With r2SCAN+rVV10, we obtain for MoP$_{4}$Ta$_{2}$W(11-20) [P-6m2, hexagonal] (6.5 Å film) a work function of 4.42 eV.

Calculations on C$_{3}$NbTaW$_{2}$ [R3m, rhombohedral] with hybrid DFT (HSE06) yield a density of states within about 0.4 eV of the Fermi level of 0.354 states/eV per atom.

Calculations on Al$_{2}$SSe$_{2}$ [Imm2, orthorhombic] with DFT-PBEsol yield a theoretical band gap of 2.09 eV.

With DFT (r2SCAN), we obtain for N substituting for O (site 1 of 3) in Sr3V2O5H2 [Immm] (5% N) (remark: not the ground state) a density of states within about 0.4 eV of the Fermi level of 0.163 states/eV per atom, a spin polarisation near the Fermi level of 98.84 %, a net spin moment of the cell of 15 μB and a largest spin moment on one atom of 1.459 μB.

With hybrid DFT (HSE06), we obtain for ordered Cd$_{0.5}$Hg$_{0.5}$S [Pmc2$_{1}$, orthorhombic] a theoretical band gap of 1.27 eV.

Calculations on a Bi-for-As substitution in As$_{2}$CuGa$_{3}$Se$_{2}$ [P-4m2, tetragonal] (1 in 8) with DFT-PBEsol yield a substitution energy of 1.25 eV.

With hybrid DFT (HSE06), we obtain for perovskite GdO$_{3}$V(100) (8.4 Å film) (remark: not the ground state; doubtful) an electron affinity of 2.23 eV.

With DFT-PBEsol, we obtain for MnAgIn2S4 [I-42m] a density of states within about 0.4 eV of the Fermi level of 0.307 states/eV per atom, a spin polarisation near the Fermi level of -57.48 % and a largest spin moment on one atom of 3.717 μB.

With MACE-MPA-0 (machine-learned potential), we obtain for ordered Si$_{0.5}$Sn$_{0.5}$(001) [Pnnm, orthorhombic] (10.6 Å film, hydrogen-capped) a surface energy relative to the bulk and H2 molecules of 0.209 J/m².

With DFT-PBEsol, we obtain for C$_{2}$InSZr$_{4}$(11-20) [P-6m2, hexagonal] (8.4 Å film) a work function of 3.15 eV.

Calculations on V substituting for Pt in PtCoO2 [R-3m] (1 in 7) with DFT (r2SCAN) yield a lattice constant a of 2.818 Å, a lattice constant c of 17.83 Å, a mean distance from the doped site to its 2 nearest neighbours of 1.989 Å and a change in volume per atom of -0.049 %.

Calculations on BrCl$_{5}$Rb$_{2}$Sn [I4mm, tetragonal] with DFT-PBEsol yield a mean electronic relative permittivity of 3.061 and a long-wavelength refractive index (mean over directions) of 1.750.